Simulation summary

monoclinic Ta3Zr2Fe2 (#12) | DFT (PBEsol) | density of states within about 0.2 eV of the Fermi level: 0.906 states/eV per atom
W2PtAl3 (R-3m) | HSEsol+SOC | density of states within about 0.2 eV of the Fermi level: 0.385 states/eV per atom
orthorhombic KMn2Br7 (#65) | HSE06 hybrid DFT (remark: not the ground state) | largest spin moment on one atom: 4.058 μB
trigonal MgCd3SeTe3 (#156) | DFT-LDA | mean electron mass: 0.08 m_e
orthorhombic Ni3Ag3Ga2 (#47) | r²SCAN+rVV10 | energy of formation: -0.01 eV/atom
orthorhombic WMn2B4 (#71), +4.5% biaxial strain in the (010) plane | DFT (PBEsol) | volume: 8.9 Å³/atom
tetragonal CaMnAlIn2 (#123) | r2SCAN meta-GGA (remark: not the ground state; doubtful) | lowest optical phonon at the zone centre (negative if imaginary): 46.87 cm⁻¹
tetragonal SrHF (strontium hydride fluoride) (#129) | PBEsol+D3 | calculated smallest direct gap: 2.696 eV
cubic Ru5Rh3 (#229) | PET-OMat-S (machine-learned potential) | energy of formation: 0.54 eV/atom
orthorhombic Cl (chlorine) (#64) | HSE06+D3 | calculated band gap: 4.39 eV
monoclinic Ba2SrTi3O9 (#8) | r2SCAN meta-GGA | volume: 12.6 Å³/atom
TiZnAl (P63/mmc), +2% uniaxial strain along [1-100], other dimensions held | DFT (PBEsol) (remark: doubtful) | density of states within about 0.2 eV of the Fermi level: 0.515 states/eV per atom
tetragonal CaAuAg3 (#107) | MACE-MPA-0 (machine-learned potential) | bulk modulus: 57 GPa
Fe2Au6Li (C2/m), on the lattice of Fe2Au6Cu | DFT (PBEsol) | mean distance to the nearest neighbour: 2.665 Å | mean distance from the Li site to its 12 nearest neighbours: 2.764 Å
CrRu2MgZn (Pmmn), +0.75% biaxial strain in the (100) plane | DFT (PBEsol) | volume: 13.9 Å³/atom
Fe6Ga2N (Fm-3m) | DFT (PBEsol) | volume: 10.6 Å³/atom